DFT results

With r²SCAN, we obtain for LaScBr4Cl2 [Pm, no. 6] (under uniaxial strain of -0.75% in the [001] direction) (remark: doubtful: the cell may not be fully relaxed) a distance from lanthanum to the furthest atom in its first coordination sphere of 3.497 Å and a ⟨ε_⊥⟩ of -0.844 %.